Simulation summary

Crystal; Space group; System; Functional; E_vac − E_VBM [eV]; lab value
Hg₃Zn₂CdS₃Se₃(101̄0) slab; P31m, no. 157; thickness t = 12.4 Å; r²SCAN; 5.93; -
hexagonal gallium telluride; P6₃/mmc, no. 194; 2D form, 3-layer; rSCAN; 5.01; GaTe (C2/m): ionisation energy = 4.95 eV
MoCoSi(110) slab; F4̄3m, no. 216; thickness t = 7.8 Å; r²SCAN; 4.83; -
ordered Mg₀.₅Zn₀.₅S₀.₅Se₀.₅(112̄0) slab; P3m1, no. 156; thickness t = 8.1 Å; GGA-PBE; 6.16; -